Computed values

Calculations on the reaction NH2* + O* → NH* + OH* on Al-terminated θ-CuAl2(001) with harmonic transition-state theory on r2SCAN+rVV10//rev-vdW-DF2 (remark: the same calculation in rev-vdW-DF2 missed its lab check on barriers; the saddle has no imaginary mode on a rigid slab) yield a log10 of the forward rate constant in s⁻¹ (200 °C, per site at unit coverages) of -3.5, a log10 of the forward rate constant in s⁻¹ (300 °C, per site at unit coverages) of -0.6, a log10 of the forward rate constant in s⁻¹ (400 °C, per site at unit coverages) of 1.4 and a log10 of the backward rate constant in s⁻¹ (300 °C, per site at unit coverages) of 3.6.
Calculations on the reaction HCl* → Cl* + H* on Rh(111) precovered with 7.9 CO per nm² (1.01 nm² cell) with harmonic transition-state theory on rev-vdW-DF2 (remark: this method missed its lab check on clean surfaces' barriers) yield a log10 of the forward rate constant in s⁻¹ (200 °C) of 12.0, a log10 of the forward rate constant in s⁻¹ (300 °C) of 12.2, a log10 of the forward rate constant in s⁻¹ (400 °C) of 12.3 and a log10 of the backward rate constant in s⁻¹ (300 °C, per site at unit coverages) of 5.9.
With harmonic transition-state theory on r2SCAN+rVV10//rev-vdW-DF2, we obtain for CH2CCH2(ad) → CH2CCH(ad) + H(ad) on β-Mo2N(001) (Mo/N-terminated) (remark: the same calculation in rev-vdW-DF2 missed its lab check on barriers) a log10 of the forward rate constant in s⁻¹ (200 °C) of 8.3, a log10 of the forward rate constant in s⁻¹ (300 °C) of 9.2, a log10 of the forward rate constant in s⁻¹ (400 °C) of 9.8, a log10 of the backward rate constant in s⁻¹ (300 °C, per site at unit coverages) of 7.9 and a log10 of the reaction probability per collision from the gas (300 °C) of 0.0.
Calculations on cyclo[CH2CH2CH2CH2CH2CH2CHCH]* + * → cyclo[CH2CH2CH2CHCH2CH2CHCH]* + H* over Ir(111) with harmonic transition-state theory on optB88-vdW//rev-vdW-DF2 (remark: the same calculation in rev-vdW-DF2 missed its lab check on barriers) yield a log10 of the forward rate constant in s⁻¹ (200 °C) of 3.2, a log10 of the forward rate constant in s⁻¹ (300 °C) of 4.8, a log10 of the forward rate constant in s⁻¹ (400 °C) of 5.8, a log10 of the backward rate constant in s⁻¹ (300 °C, per site at unit coverages) of 4.9 and a log10 of the reaction probability per collision from the gas (300 °C) of 0.0.
With harmonic transition-state theory on r2SCAN+rVV10//rev-vdW-DF2, we obtain for CH3CH(CH3)NC(CH2)NCH(CH3)CH3(ads) → CH3CH(CH3)NC(CH2)NC(CH3)CH3(ads) + H(ads) on NiSi(111) with mixed Ni/Si termination (remark: the same calculation in rev-vdW-DF2 missed its lab check on barriers; the barrier may be too low, as DFT didn't follow the whole path) a log10 of the forward rate constant in s⁻¹ (200 °C) of 0.1, a log10 of the forward rate constant in s⁻¹ (300 °C) of 2.3, a log10 of the forward rate constant in s⁻¹ (400 °C) of 3.8 and a log10 of the backward rate constant in s⁻¹ (300 °C, per site at unit coverages) of 1.3.
Calculations on the reaction CH3C(C)C(CH2)CH3* → CH3C(C)C(CH)CH3* + H* on Ru/Si-terminated CsCl-type RuSi(110) with harmonic transition-state theory on RPBE//rev-vdW-DF2 yield a log10 of the forward rate constant in s⁻¹ (200 °C) of 6.7, a log10 of the forward rate constant in s⁻¹ (300 °C) of 7.9, a log10 of the forward rate constant in s⁻¹ (400 °C) of 8.8 and a log10 of the backward rate constant in s⁻¹ (300 °C, per site at unit coverages) of 11.0.
With harmonic transition-state theory on r2SCAN+rVV10//rev-vdW-DF2, we obtain for *COOH → *COH + *O over Mo(110) (remark: the same calculation in rev-vdW-DF2 missed its lab check on barriers) a log10 of the forward rate constant in s⁻¹ (200 °C) of 9.5, a log10 of the forward rate constant in s⁻¹ (300 °C) of 10.2, a log10 of the forward rate constant in s⁻¹ (400 °C) of 10.6 and a log10 of the backward rate constant in s⁻¹ (300 °C, per site at unit coverages) of -3.7.
Calculations on SiH2Br2(ads) → SiHBr2(ads) + H(ads) on Si-terminated Mo3Si(110) with harmonic transition-state theory on optB88-vdW//rev-vdW-DF2 (remark: the same calculation in rev-vdW-DF2 missed its lab check on barriers; it probably has a faster way to split) yield a log10 of the forward rate constant in s⁻¹ (200 °C) of 12.2, a log10 of the forward rate constant in s⁻¹ (300 °C) of 12.4, a log10 of the forward rate constant in s⁻¹ (400 °C) of 12.6, a log10 of the backward rate constant in s⁻¹ (300 °C, per site at unit coverages) of 12.6 and a log10 of the reaction probability per collision from the gas (300 °C) of 0.0.
With harmonic transition-state theory on RPBE//rev-vdW-DF2, we obtain for CHNH(ads) → CNH(ads) + H(ads) on Ti5Si3(0001) with mixed Si/Ti termination (remark: its magnetic state may differ from rev-vdW-DF2's; the program warned about an electronic state; the barrier may be too low, as DFT didn't follow the whole path) a log10 of the forward rate constant in s⁻¹ (200 °C) of 3.1, a log10 of the forward rate constant in s⁻¹ (300 °C) of 5.0, a log10 of the forward rate constant in s⁻¹ (400 °C) of 6.3 and a log10 of the backward rate constant in s⁻¹ (300 °C, per site at unit coverages) of -0.7.
Calculations on *BF2 → *BF + *F over Ru(0001) with harmonic transition-state theory on rev-vdW-DF2 (remark: this method missed its lab check on barriers) yield a log10 of the forward rate constant in s⁻¹ (200 °C) of 5.5, a log10 of the forward rate constant in s⁻¹ (300 °C) of 6.8, a log10 of the forward rate constant in s⁻¹ (400 °C) of 7.7 and a log10 of the backward rate constant in s⁻¹ (300 °C, per site at unit coverages) of 8.0.
With harmonic transition-state theory on r2SCAN+rVV10//rev-vdW-DF2, we obtain for the elementary step CoH(PF3)2* + * → CoH(PF3)* + PF3* on Co(0001) (remark: the same calculation in rev-vdW-DF2 missed its lab check on barriers; an earlier saddle may be higher; the saddle is mainly another motion than the bond's breaking) a log10 of the forward rate constant in s⁻¹ (200 °C) of 10.5, a log10 of the forward rate constant in s⁻¹ (300 °C) of 11.0 and a log10 of the forward rate constant in s⁻¹ (400 °C) of 11.3.
With harmonic transition-state theory on RPBE//rev-vdW-DF2, we obtain for AlFI2(ads) → AlI2(ads) + F(ads) on Al-terminated Al3Ti(110) a log10 of the forward rate constant in s⁻¹ (200 °C) of 8.2, a log10 of the forward rate constant in s⁻¹ (300 °C) of 9.0, a log10 of the forward rate constant in s⁻¹ (400 °C) of 9.6, a log10 of the backward rate constant in s⁻¹ (300 °C, per site at unit coverages) of 11.2 and a log10 of the reaction probability per collision from the gas (300 °C) of 0.0.
With harmonic transition-state theory on optB88-vdW//rev-vdW-DF2, we obtain for the reaction Al(CH3CH(CH2)CH3)3* + Ni(tmeda)Cl2* → Al(CH3CH(CH2)CH3)3Cl* + Ni(tmeda)Cl* on Al/Ni-terminated NiAl(110) (tmeda: tetramethylethylenediamine) (remark: the same calculation in rev-vdW-DF2 missed its lab check on barriers; only an estimate, as no saddle converged) a log10 of the forward rate constant in s⁻¹ (200 °C, per site at unit coverages) of 12.0, a log10 of the forward rate constant in s⁻¹ (300 °C, per site at unit coverages) of 11.9, a log10 of the forward rate constant in s⁻¹ (400 °C, per site at unit coverages) of 11.8 and a log10 of the backward rate constant in s⁻¹ (300 °C, per site at unit coverages) of 4.4.
Calculations on the reaction cyclo[CH2CH2CHCHCH]* → CpH* + H* on Si-terminated C49-TiSi2(021) (axes a < c < b) with harmonic transition-state theory on optB88-vdW//rev-vdW-DF2 (remark: the same calculation in rev-vdW-DF2 missed its lab check on barriers) yield a log10 of the forward rate constant in s⁻¹ (200 °C) of 3.5, a log10 of the forward rate constant in s⁻¹ (300 °C) of 5.2, a log10 of the forward rate constant in s⁻¹ (400 °C) of 6.5 and a log10 of the backward rate constant in s⁻¹ (300 °C, per site at unit coverages) of 5.7.
Calculations on HF* + O* → OH* + F* on an Si-terminated tetragonal-phase WSi2(112) slab with harmonic transition-state theory on RPBE//rev-vdW-DF2 (remark: the surface itself rearranges; a lower minimum lies just before the saddle; the saddle is mainly another motion than the bond's breaking) yield a log10 of the forward rate constant in s⁻¹ (200 °C, per site at unit coverages) of 13.0, a log10 of the forward rate constant in s⁻¹ (300 °C, per site at unit coverages) of 12.7 and a log10 of the forward rate constant in s⁻¹ (400 °C, per site at unit coverages) of 12.5.
Calculations on the reaction NiCl2* + SiCl3* → NiCl* + SiCl4* on Ni-terminated δ-Ni2Si(100) (axes b < a < c) with harmonic transition-state theory on rev-vdW-DF2 (remark: this method missed its lab check on barriers; further bonds break past the saddle) yield a log10 of the forward rate constant in s⁻¹ (200 °C, per site at unit coverages) of 1.0, a log10 of the forward rate constant in s⁻¹ (300 °C, per site at unit coverages) of 3.0, a log10 of the forward rate constant in s⁻¹ (400 °C, per site at unit coverages) of 4.5 and a log10 of the backward rate constant in s⁻¹ (300 °C, per site at unit coverages) of 11.9.
With harmonic transition-state theory on r2SCAN+rVV10//rev-vdW-DF2, we obtain for AlCl3(ads) → AlCl2(ads) + Cl(ads) on CoAl(110) with mixed Al/Co termination (remark: the same calculation in rev-vdW-DF2 missed its lab check on barriers; it probably has a faster way to split; DFT didn't follow the whole path; the slab's lower magnetic state isn't used) a log10 of the forward rate constant in s⁻¹ (200 °C) of 10.2, a log10 of the forward rate constant in s⁻¹ (300 °C) of 10.6, a log10 of the forward rate constant in s⁻¹ (400 °C) of 10.9, a log10 of the backward rate constant in s⁻¹ (300 °C, per site at unit coverages) of 5.2 and a log10 of the reaction probability per collision from the gas (300 °C) of 0.0.
With harmonic transition-state theory on optB88-vdW//rev-vdW-DF2, we obtain for the reaction WOF4* + Al* → WOF3* + AlF* on the W(110) surface (remark: the same calculation in rev-vdW-DF2 missed its lab check on barriers; the path may rise further; only an estimate, as no saddle converged) a log10 of the forward rate constant in s⁻¹ (200 °C, per site at unit coverages) of 13.0, a log10 of the forward rate constant in s⁻¹ (300 °C, per site at unit coverages) of 13.0, a log10 of the forward rate constant in s⁻¹ (400 °C, per site at unit coverages) of 13.0 and a log10 of the backward rate constant in s⁻¹ (300 °C, per site at unit coverages) of -1.5.
With harmonic transition-state theory on optB88-vdW//rev-vdW-DF2, we obtain for the reaction cyclo[CH(SiH3)CHCHCHCH]* → (Cp)* + SiH3* on Si-terminated PtSi(011) (axes b < a < c) (remark: the same calculation in rev-vdW-DF2 missed its lab check on barriers) a log10 of the forward rate constant in s⁻¹ (200 °C) of -2.2, a log10 of the forward rate constant in s⁻¹ (300 °C) of 0.6, a log10 of the forward rate constant in s⁻¹ (400 °C) of 2.6, a log10 of the backward rate constant in s⁻¹ (300 °C, per site at unit coverages) of -0.5 and a log10 of the reaction probability per collision from the gas (300 °C) of -0.7.
Calculations on the adsorbed-state dissociation Al(CH3CH(CH2)CH3)F2* → AlF2* + CH3CH(CH2)CH3* on RhAl(110) terminated by both Al and Rh with harmonic transition-state theory on rev-vdW-DF2 (remark: this method missed its lab check on barriers) yield a log10 of the forward rate constant in s⁻¹ (200 °C) of 8.9, a log10 of the forward rate constant in s⁻¹ (300 °C) of 9.5, a log10 of the forward rate constant in s⁻¹ (400 °C) of 10.0, a log10 of the backward rate constant in s⁻¹ (300 °C, per site at unit coverages) of 9.3 and a log10 of the reaction probability per collision from the gas (300 °C) of 0.0.
With harmonic transition-state theory on optB88-vdW//rev-vdW-DF2, we obtain for the dissociation of adsorbed AlH(CH3)2Cl into adsorbed AlH(CH3)Cl and CH3 on the Al-terminated RuAl(100) surface (remark: the same calculation in rev-vdW-DF2 missed its lab check on barriers; a lower path, on which other bonds change too, may exist) a log10 of the forward rate constant in s⁻¹ (200 °C) of 0.8, a log10 of the forward rate constant in s⁻¹ (300 °C) of 3.2, a log10 of the forward rate constant in s⁻¹ (400 °C) of 4.8 and a log10 of the backward rate constant in s⁻¹ (300 °C, per site at unit coverages) of 1.2.
With harmonic transition-state theory on optB88-vdW//rev-vdW-DF2, we obtain for the reaction Hf(N(CH3)2)2(NH2)* → Hf(N(CH3)2)(NH2)* + N(CH3)2* on Hf/N-terminated HfN(100) (remark: the same calculation in rev-vdW-DF2 missed its lab check on barriers; the program warned about an electronic state) a log10 of the forward rate constant in s⁻¹ (200 °C) of 5.4, a log10 of the forward rate constant in s⁻¹ (300 °C) of 6.8, a log10 of the forward rate constant in s⁻¹ (400 °C) of 7.7 and a log10 of the backward rate constant in s⁻¹ (300 °C, per site at unit coverages) of 5.7.
Calculations on the reaction NH2* + O* → NH* + OH* on the Pt(111) surface with harmonic transition-state theory on r2SCAN+rVV10//rev-vdW-DF2 (remark: the same calculation in rev-vdW-DF2 missed its lab check on barriers) yield a log10 of the forward rate constant in s⁻¹ (200 °C, per site at unit coverages) of 2.8, a log10 of the forward rate constant in s⁻¹ (300 °C, per site at unit coverages) of 4.6, a log10 of the forward rate constant in s⁻¹ (400 °C, per site at unit coverages) of 5.8 and a log10 of the backward rate constant in s⁻¹ (300 °C, per site at unit coverages) of 3.4.
Calculations on CHNH2(ads) → CNH2(ads) + H(ads) on Al-terminated Al3Ta(110) with harmonic transition-state theory on r2SCAN+rVV10//rev-vdW-DF2 (remark: the same calculation in rev-vdW-DF2 missed its lab check on barriers) yield a log10 of the forward rate constant in s⁻¹ (200 °C) of 4.5, a log10 of the forward rate constant in s⁻¹ (300 °C) of 6.1, a log10 of the forward rate constant in s⁻¹ (400 °C) of 7.3 and a log10 of the backward rate constant in s⁻¹ (300 °C, per site at unit coverages) of 12.5.
With harmonic transition-state theory on r2SCAN+rVV10//rev-vdW-DF2, we obtain for the formation of CH3* and SiCl3* from SiCl3CH3* on (10-11)-oriented hexagonal MoSi2 with a terminating Si layer (remark: the same calculation in rev-vdW-DF2 missed its lab check on barriers) a log10 of the forward rate constant in s⁻¹ (200 °C) of -9.5, a log10 of the forward rate constant in s⁻¹ (300 °C) of -5.5, a log10 of the forward rate constant in s⁻¹ (400 °C) of -2.8, a log10 of the backward rate constant in s⁻¹ (300 °C, per site at unit coverages) of -7.8 and a log10 of the reaction probability per collision from the gas (300 °C) of -17.9.
Calculations on Al(C2H5)Br2(ads) → Al(C2H5)Br(ads) + Br(ads) on Al3Sc(111) with mixed Al/Sc termination with harmonic transition-state theory on r2SCAN+rVV10//rev-vdW-DF2 (remark: the same calculation in rev-vdW-DF2 missed its lab check on barriers) yield a log10 of the forward rate constant in s⁻¹ (200 °C) of 11.2, a log10 of the forward rate constant in s⁻¹ (300 °C) of 11.5, a log10 of the forward rate constant in s⁻¹ (400 °C) of 11.6, a log10 of the backward rate constant in s⁻¹ (300 °C, per site at unit coverages) of 10.1 and a log10 of the reaction probability per collision from the gas (300 °C) of 0.0.
With harmonic transition-state theory on rev-vdW-DF2, we obtain for the reaction Al(CH3)(Cp)* → Al(Cp)* + CH3* on Al/Ir-terminated IrAl(110) (remark: this method missed its lab check on barriers) a log10 of the forward rate constant in s⁻¹ (200 °C) of -3.3, a log10 of the forward rate constant in s⁻¹ (300 °C) of -0.5, a log10 of the forward rate constant in s⁻¹ (400 °C) of 1.5 and a log10 of the backward rate constant in s⁻¹ (300 °C, per site at unit coverages) of 2.1.
With harmonic transition-state theory on rev-vdW-DF2, we obtain for the reaction Nb(N(CH3)2)2* + H* → Nb(N(CH3)2)* + HN(CH3)2* on Si-terminated NbSi2(10-12) (remark: this method missed its lab check on barriers) a log10 of the forward rate constant in s⁻¹ (200 °C, per site at unit coverages) of 1.3, a log10 of the forward rate constant in s⁻¹ (300 °C, per site at unit coverages) of 3.8, a log10 of the forward rate constant in s⁻¹ (400 °C, per site at unit coverages) of 5.5 and a log10 of the backward rate constant in s⁻¹ (300 °C, per site at unit coverages) of 6.6.
Calculations on HCN_ad → CN_ad + H_ad on Al-terminated γ-TiAl (110) with harmonic transition-state theory on rev-vdW-DF2 (remark: this method missed its lab check on barriers) yield a log10 of the forward rate constant in s⁻¹ (200 °C) of 3.8, a log10 of the forward rate constant in s⁻¹ (300 °C) of 5.5, a log10 of the forward rate constant in s⁻¹ (400 °C) of 6.7, a log10 of the backward rate constant in s⁻¹ (300 °C, per site at unit coverages) of 5.1 and a log10 of the reaction probability per collision from the gas (300 °C) of 0.0.
With harmonic transition-state theory on rev-vdW-DF2, we obtain for the reaction BN* → B* + N* on Si-terminated CoSi2(111) (remark: this method missed its lab check on barriers; the saddle has no imaginary mode on a rigid slab) a log10 of the forward rate constant in s⁻¹ (200 °C) of -7.1, a log10 of the forward rate constant in s⁻¹ (300 °C) of -3.7 and a log10 of the forward rate constant in s⁻¹ (400 °C) of -1.2.